First-principles data

Crystal & Symmetry & Method & C$_{33}$ [GPa] & C$_{44}$ [GPa] & Poisson's ratio (Voigt–Reuss–Hill average) & Longitudinal wave velocity of the polycrystalline aggregate [km s⁻¹] & Transverse wave speed c$_{T}$ in a polycrystalline solid [km s⁻¹] & Debye temperature (elastic) [K] \\
\hline
ZnAgBa$_{4}$ & P4/mmm, no. 123 & HSE06 & 27.60 & 7.87 & 0.228 & 2.499 & 1.484 & 137.7 \\